{"formula": "InGa3Al2N6", "sg": "Cm", "case": "C substituting for N (site 1 of 6), 1 in 12", "xc": "DFT (PBE)", "remark": "doubtful: the moment doesn't fit the electron count, so bands are partly filled on this k-mesh", "cell spin magnetic moment [μB]": 0.624, "maximum spin magnetic moment on a single atom [μB]": 0.148}
{"formula": "bridgmanite (MgSiO3)", "case": "neutral missing Mg atom (V_Mg), simulation box of 40 atoms", "xc": "DFT-LDA", "cell spin magnetic moment [μB]": 1.999, "maximum spin magnetic moment on a single atom [μB]": 0.215}
{"formula": "NbFeB", "sg": "P31m", "case": "neutral B vacancy (6-fold site), 27-atom cell", "xc": "DFT (PBE)", "remark": "doubtful", "cell spin magnetic moment [μB]": 2.661}
{"formula": "WMoS2Se2", "sg": "Pm, #6", "case": "vanadium at the Mo position (site 2 of 2), site fraction 1/4", "xc": "DFT (PBE)", "remark": "doubtful", "cell spin magnetic moment [μB]": 0.175, "maximum spin magnetic moment on a single atom [μB]": 0.068}
{"formula": "InAlO3", "sg": "R32", "case": "N substituting for O (next to 2 Al and 2 In), 1 in 24", "xc": "r2SCAN meta-GGA", "cell spin magnetic moment [μB]": 1, "maximum spin magnetic moment on a single atom [μB]": 0.596}
{"formula": "GaAl2N3", "sg": "Cmc21", "case": "C substituting for N (next to 2 Al and 2 Ga), 1 in 18", "xc": "PBEsol+D3(BJ)", "cell spin magnetic moment [μB]": 1, "maximum spin magnetic moment on a single atom [μB]": 0.171}
{"formula": "In6PAs3Sb2", "sg": "P3m1, #156", "case": "neutral missing In atom (V_In) (site 5 of 6), simulation box of 36 atoms", "xc": "DFT (PBE)", "remark": "doubtful: the moment doesn't fit the electron count, so bands are partly filled on this k-mesh", "cell spin magnetic moment [μB]": 0.742, "maximum spin magnetic moment on a single atom [μB]": 0.052}
{"formula": "MgMnTe2", "sg": "P-4m2, #115", "case": "Ca at the Mg position (Ca_Mg), site fraction 1/8", "xc": "DFT (PBE)", "cell spin magnetic moment [μB]": 0.000, "maximum spin magnetic moment on a single atom [μB]": 4.159}
{"formula": "ordered In0.5Al0.5N", "sg": "P3m1, #156", "case": "Zn at the In position (Zn_In) (site 2 of 3), x_Zn = 11.1%", "xc": "vdW-DF", "remark": "doubtful", "cell spin magnetic moment [μB]": 0.000, "maximum spin magnetic moment on a single atom [μB]": 0.000}
{"formula": "rock-salt AlN", "case": "C at the N position (C_N), x_C = 3.7%", "xc": "PBE0+D3(BJ)-ATM", "remark": "doubtful", "cell spin magnetic moment [μB]": 1, "maximum spin magnetic moment on a single atom [μB]": 0.303}
{"formula": "Cs2ClI", "sg": "R-3m", "case": "neutral Cl interstitial, 28-atom cell", "xc": "DFT (PBE)", "cell spin magnetic moment [μB]": 1, "maximum spin magnetic moment on a single atom [μB]": 0.271}
{"formula": "ordered ZnS0.5Se0.5", "sg": "R3m, #160", "case": "In at the Zn position (In_Zn) (next to 3 S and 1 Se), site fraction 1/14", "xc": "DFT (PBEsol)", "remark": "doubtful", "cell spin magnetic moment [μB]": 0.924}
{"formula": "HfO2", "sg": "P42/nmc", "case": "Ta substituting for Hf, 1 in 8", "xc": "RPBE", "cell spin magnetic moment [μB]": 1, "maximum spin magnetic moment on a single atom [μB]": 0.703}
{"formula": "ZrGe5N8", "sg": "R-3m, #166", "case": "neutral native N interstitial (N_i), simulation box of 28 atoms", "xc": "AM05", "remark": "doubtful", "cell spin magnetic moment [μB]": 0.248, "maximum spin magnetic moment on a single atom [μB]": 0.086}
{"formula": "Cd3S2Se", "sg": "P3m1, #156", "case": "As at the Se position (As_Se) (site 2 of 2), x_As = 25%", "xc": "TASK", "remark": "doubtful: the moment doesn't fit the electron count, so bands are partly filled on this k-mesh", "cell spin magnetic moment [μB]": 0.556, "maximum spin magnetic moment on a single atom [μB]": 0.207}
{"formula": "LiGeTaO5", "sg": "C2/c, #15", "case": "Bi at the Ge position (Bi_Ge), site fraction 1/4", "xc": "DFT (PBEsol)", "cell spin magnetic moment [μB]": 1, "maximum spin magnetic moment on a single atom [μB]": 0.188}
{"formula": "ordered Ga0.75Al0.25N", "sg": "P3m1, #156", "case": "Sn at the Al position (Sn_Al) (site 1 of 2), x_Sn = 16.7%", "xc": "DFT (PBEsol)", "remark": "doubtful", "cell spin magnetic moment [μB]": 0.360, "maximum spin magnetic moment on a single atom [μB]": 0.074}
{"formula": "thortveitite (Sc2Si2O7)", "case": "Mg at the Sc position (Mg_Sc), x_Mg = 25%", "xc": "DFT (PBE)", "cell spin magnetic moment [μB]": 0.999, "maximum spin magnetic moment on a single atom [μB]": 0.166}
{"formula": "Mg2SSe", "sg": "I-4m2", "case": "N substituting for S, 1 in 8", "xc": "revPBE", "remark": "doubtful", "cell spin magnetic moment [μB]": 0.318, "maximum spin magnetic moment on a single atom [μB]": 0.139}
{"formula": "ordered Hf0.25Ti0.75O2", "sg": "C222, #21", "case": "neutral missing Ti atom (V_Ti) (site 1 of 2), simulation box of 36 atoms", "xc": "WC", "cell spin magnetic moment [μB]": 4, "maximum spin magnetic moment on a single atom [μB]": 0.856}
{"formula": "Li6SbBi", "sg": "R-3m, #166", "case": "Sn at the Bi position (Sn_Bi), in-plane biaxial strain of -0.5%, (0001) orientation (pseudocubic {111}), 1-in-4 substitution", "xc": "r2SCAN+rVV10", "remark": "doubtful", "cell spin magnetic moment [μB]": 0.300, "maximum spin magnetic moment on a single atom [μB]": 0.075}
{"formula": "α-NaFeO2-type KBiS2", "case": "Cl at the S position (Cl_S), site fraction 1/14", "xc": "HSE06 hybrid DFT", "remark": "doubtful", "cell spin magnetic moment [μB]": 1}
{"formula": "MgZnO2", "sg": "P-4m2", "case": "neutral Zn vacancy, 32-atom cell", "xc": "revPBE", "cell spin magnetic moment [μB]": 2, "maximum spin magnetic moment on a single atom [μB]": 0.351}
{"formula": "IrS2", "sg": "Pnma", "case": "P substituting for S (site 4 of 4), 1 in 32", "xc": "revPBE", "cell spin magnetic moment [μB]": 0.962, "maximum spin magnetic moment on a single atom [μB]": 0.336}